formula; symmetry; theory; remark; calculated band gap [eV]
Fr2AsOF5; I4mm; DFT-HSE06; -; 5.14
TlNpVCl6; P-31c; r2SCAN+U+rVV10; -; 1.92
BaGaN; Cm; DFT-HSE06; -; 0.00
Ca4Al6CrO16; I-4; DFT-HSE06; -; 4.26
SiSe; Imma; GW (G₀W₀@HSE06); -; 1.45
Sr2ZnBi2; Ibam; DFT-HSE06; -; 0.15
Mo2Ir5Pt; Amm2; DFT-r2SCAN; -; 0.00
Ag2PdF6; P42/mnm; DFT-HSE06; -; 1.96
K3TlS3; C2/m; DFT-HSE06; -; 2.87
Rb8O3F2; C2/m; DFT-HSE06; -; 1.91
Ag5VS4Br2; Amm2; DFT-HSE06; -; 1.18
RaFe2S4; I4/m; DFT-HSE06; -; 2.40
Cu2HfSn; P63/mmc; DFT-r2SCAN; -; 0.00
Rb3HoSc2S6; C2/m; r2SCAN+rVV10; 4f levels left out; 2.23
CuFe2Cl6; Cc; DFT-HSE06; -; 1.35
Ac2IrO6; P21/c; DFT-HSE06; -; 1.99
Rb2NaTcF6; I4/mmm; DFT-HSE06; -; 2.65
C14H22N8O12; P-1; r2SCAN+rVV10; -; 3.00
CsRb2NpCl8; P2/m; r2SCAN+rVV10; -; 0.00
Y4SnTe4; C2/m; DFT-HSE06; -; 0.00
YScTe2; R3m; DFT-HSE06; -; 0.00
Sr5(PO4)3(OH); P63; DFT-r2SCAN; -; 5.60
CsRb6KO; P1; DFT-r2SCAN; -; 0.00
Cs2TlAlF6; Fm-3m; DFT-HSE06; -; 6.78